## monoclinic HfO2(-111) hydroxylated to 2.3 OH/nm² at terminal sites and 2.3 OH/nm² at bridging sites, Mo(CO)6 adsorbed, 1.31 nm² slab cell, gas phase at 10 Pa
transition-state theory on rev-vdW-DF2//r2SCAN+rVV10 results
remark: not checked against measurements
log10 of the equilibrium site occupancy (fraction of sites) by the intact molecule at 250 °C, neglecting reactions: -8.4

## amorphous SiO2 surface bearing 4.1 OH groups per nm², tris(tert-butoxy)(hydroxy)silane adsorbed on a full inhibitor layer of (dimethylamino)trimethylsilane (bound by SiMe3(NMe2) + H* → SiC3H9* + C2H7N; 2.8 per nm²), less one molecule per cell,, cell footprint 1.45 nm²
optB88-vdW//r2SCAN+rVV10 results
remark: not checked against measurements; one patch of a glass that a learned potential made; the slab has a lower form
molecular adsorption energy, E(surface + molecule) − E(surface) − E(molecule): -1.30 eV

## clean TiN(100), reaction [C4H9S]* + LaCp3 → C5H5* + [C4H9S]La(C5H5)2 (LaCp3 = tris(cyclopentadienyl)lanthanum) at a full inhibitor layer of butanethiol (bound by BuSH → C4H9S* + ½ H2; 5.6 per nm²), cell footprint 1.78 nm²
r2SCAN+rVV10 results
remark: not checked against measurements; an inhibitor lifts off the surface, over an unknown barrier; from a constrained structure, not a true saddle; the reference layer relaxed to a lower form
apparent activation energy relative to the separated reactants: 3.95 eV
activation barrier from the adsorbed state: 4.67 eV